Simulation summary

Formula  Case  Method  Remark  Intrinsic-atomic-orbital (IAO) charge of Al (ground state) [e]
epitaxial Al<sub>0.25</sub>Ga<sub>0.75</sub>As on GaAs(001) with no misfit strain relaxation  Al atom (bonded to 4 As at 2.44 to 2.47 Å; 3.2 Å from the defect's centre; 3.5 Å into the Al0.25Ga0.75As from the interface) at interstitial H (charge +1; 5.6 Å into the Al0.25Ga0.75As from the interface) in a stack  HSE06 hybrid DFT  one small model of the interface; the alloy is an ordered stand-in  0.30